RbLi₆NbO₆ (R3̄m) was studied in r2SCAN meta-GGA, where its hole effective mass mh* in the (001) plane equals 1.6 m0 and its hole effective mass along the c axis equals 4.3 m0.

Within r2SCAN meta-GGA, Li₃MnU₃S₈ (R3̄m) is found to have a cell volume per atom of 21.7 A^3/atom.

Within GW (G0W0 from r2SCAN), Ba3Hf2O7 (I4/mmm) is found to have a computed band gap Eg of 5.69 eV.

Na₄P₂Se₆ (Cmce) was studied in r2SCAN meta-GGA, where its r2SCAN gap without SOC equals 2.34 eV.

Rb₄MgU₃O₁₂ (Im3̄m) was studied in HSE06 hybrid DFT, where its computed band gap in the presence of spin-orbit coupling equals 3.19 eV.

Within r2SCAN meta-GGA, Y₅Ir₂Pb (I4/mcm) is found to have a plasma frequency ωp of 2.16 eV, a r.m.s. Fermi speed of 2.25 ×10⁵ m/s, a figure of merit ρ0λ of 26.9 ×10⁻¹⁶ Ω m², a plasma frequency along the direction where it is lowest of 2.15 eV, a ħω_p (max) of 2.18 eV and a resistivity scaling figure of merit ρλ for the best axis of 24.6 ×10⁻¹⁶ Ω m².

Sr₂Pd₃GaSb₄ (P4̄m2) was studied in r2SCAN meta-GGA, where its ΔEf equals -0.73 eV/atom.

LiCr2O4 (Fd-3m) was studied in r2SCAN+U, where its magnetic moment per atom equals 0.71 μB/atom.

CuInZrSe₃ (Cmcm) was studied in r2SCAN meta-GGA, where its elastic modulus c11 equals 98.1 GPa, its elastic modulus c12 equals 19.9 GPa, its elastic modulus c13 equals 13.7 GPa, its elastic modulus c22 equals 48.5 GPa, its elastic modulus c23 equals 15.8 GPa and its elastic modulus c33 equals 118 GPa.

CuZrTiO₅ (P2₁2₁2₁) was studied in r2SCAN+U, where its computed minimum direct energy gap equals 2.38 eV.

Within r2SCAN meta-GGA, Ba₃Pd₃Cu (C2/m) is found to have an average Bader charge of Ba of 1.16 e, an average Bader charge of Pd of -1.06 e and an average Bader charge of Cu of -0.29 e.

Within r2SCAN meta-GGA, AgSbO3 (Fd-3m) is found to have a principal EFG component Vzz at the O site of 9.74 ×10²¹ V/m², a (Vxx − Vyy)/Vzz at the O site of 0.82, an O NQCC (absolute value) of 6.03 MHz and a max. NQR freq. (O) of 1.64 MHz.

La₂Cu₇Al (P4̄m2) was studied in r2SCAN meta-GGA, where its spectral extent of optical hyperbolicity equals 0.00 eV and its avg. Im ε_inter for λ from 800 to 2500 nm equals 48.

Within r2SCAN meta-GGA, Ra₂CePdO₆ (Fm3̄m) is found to have a principal EFG component Vzz at the Ra site of 0.00 ×10²¹ V/m², a principal EFG component Vzz at the Ce site of 0.00 ×10²¹ V/m², a principal EFG component Vzz at the Pd site of 0.00 ×10²¹ V/m², a principal EFG component Vzz at the O site of 10.9 ×10²¹ V/m², a (Vxx − Vyy)/Vzz at the O site of 0.00 and an O NQCC (absolute value) of 6.77 MHz.

CsIn₂Bi₂ (I4/mmm) was studied in r2SCAN+rVV10, where its CIELAB lightness equals 73, its colour parameter a* equals 0.00, its colour coordinate b* equals 1 and its CIELAB chroma equals 1.

Within HSE06 hybrid DFT, La₂MnO₆ (C2/c) is found to have a computed band gap Eg of 1.88 eV.

Within r2SCAN meta-GGA, FeZnAl₂ (P4/mmm) is found to have a principal EFG component Vzz at the Fe site of 0.82 ×10²¹ V/m², a (Vxx − Vyy)/Vzz at the Fe site of 0.00, a principal EFG component Vzz at the Zn site of -3.32 ×10²¹ V/m², a (Vxx − Vyy)/Vzz at the Zn site of 0.00, a Zn NQCC (absolute value) of 9.80 MHz and a max. NQR freq. (Zn) of 2.94 MHz.

Y4BiSbSe2 (P2/m) was studied in r2SCAN+rVV10, where its DOS at the Fermi level (SOC included) equals 0.39 per eV per atom.

Sc₂Ru₆BC (Fm3̄m) was studied in r2SCAN meta-GGA, where its imaginary part of the interband dielectric function at 3 eV equals 29 and its imaginary part of the interband dielectric function at 5 eV equals 8.4.

Cs₂Zn₃Se₄ (Ibam) was studied in r2SCAN+rVV10, where its ΔEf equals -1.11 eV/atom.

Within HSE06 hybrid DFT, Sr₁₀Cu₅W₂Mo₃O₃₀ (P1̄) is found to have a computed band gap Eg of 3.29 eV.

Within r2SCAN+rVV10, C₁₂H₁₀N₄ (P2₁/c) is found to have a Pugh's ductility index (B/G) of 2.51, a compressional wave velocity of 3.89 km/s, a vt of 1.98 km/s, an average sound velocity of 2.22 km/s, a ΘD of 311 K and a glass limit of κ_lat of 0.97 W/(m K).

Within r2SCAN+rVV10 shifted to the HSE06 gap, C₁₉H₁₈N₂ (P1̄) is found to have a refractive index for 589 nm light polarised at an angle of 42° to the a-axis of 1.63, a principal refractive index at 589 nm (axis inclined 29° to c) of 1.89 and a refractive index n at 29° from [010] (λ = 589 nm) of 2.42.

Within r2SCAN meta-GGA, BaCa3Rh (Imm2) is found to have a number of 5p electrons per barium atom in filled states of 6.0, a normalized first moment of the occupied Ba 5p projected density of states about EF of -14.09 eV, a number of 4d electrons per rhodium atom in filled states of 9.1 and a normalized first moment of the occupied Rh 4d projected density of states about EF of -1.95 eV.

EuPt2(SO4)4 (C2/m) was studied in r2SCAN meta-GGA, where its ΔEf equals -1.42 eV/atom.

Cs2AuBr4 (P4/mmm) was studied in r2SCAN+rVV10, where its energy above the convex hull equals 76 meV/atom, its E_coh per atom equals 2.86 eV/atom, its mass per unit volume equals 4.50 g/cm³ and its formation energy with SOC equals -1.240 eV/atom.

Within r2SCAN meta-GGA, Ni4Cu (Immm) is found to have a Bader volume averaged over Ni sites of 10.7 Å3 and a Bader volume averaged over Cu sites of 10.6 Å3.

RhPtIn₄ (P4/mmm) was studied in r2SCAN meta-GGA, where its reflectance trough wavelength equals 440 nm and its reflectivity at the dip wavelength equals 40 %.

Bi₂MoO₆ (Pbca) was studied in r2SCAN meta-GGA, where its Mo NQCC (absolute value) equals 8.06 MHz and its max. NQR freq. (Mo) equals 2.41 MHz.

NpRuSbH2 (Cmcm) was studied in r2SCAN meta-GGA, where its computed band gap Eg equals 0.00 eV.

Ag₆Zn₅Sn (P2/m) was studied in r2SCAN meta-GGA, where its ΔEf equals 0.03 eV/atom.

NbMnGa (Imma) was studied in r2SCAN meta-GGA, where its plasma frequency ωp equals 1.90 eV, its r.m.s. Fermi speed equals 2.42 ×10⁵ m/s, its figure of merit ρ0λ equals 35.7 ×10⁻¹⁶ Ω m², its plasma frequency along the direction where it is lowest equals 1.55 eV, its ħω_p (max) equals 2.44 eV and its resistivity scaling figure of merit ρλ for the best axis equals 22.1 ×10⁻¹⁶ Ω m².